Compound & Space group & Functional & Result \\
\hline
Y3Ag2Si4 & C2/m & PET-OMat-S (machine-learned potential) & shear modulus (Hill average) 46.94 GPa; Young's modulus (Hill average) 118.9 GPa; Poisson's ratio (Hill average) 0.266; longitudinal speed of sound in a polycrystal 5.212 km/s; transverse speed of sound in a polycrystal 2.942 km/s; elastic Debye temperature 357.5 K \\
Sc$_{6}$InN$_{7}$ & I4/mmm & DFT (PBEsol) & shear modulus (Hill average) 149.7 GPa; Young's modulus (Hill average) 361.7 GPa; elastic constant C11 420.9 GPa; elastic constant C12 91.74 GPa; elastic constant C13 113.7 GPa \\